First-principles data

Formula & Space group & Functional & Result \\
\hline
SrSnZnSb2 & #36 & vdW-DF3-opt2 & electronic density of states near the Fermi level (within about 0.2 eV) 0.158 states/eV per atom \\
LuZrPSe & #160 & DFT (PBEsol) & ΔEf -1.55 eV atom⁻¹ \\